1. Dy(HCO2)3 (space group R3m): r²SCAN+rVV10 (remark: 4f moments left out) magnetization M 0.00 μB per atom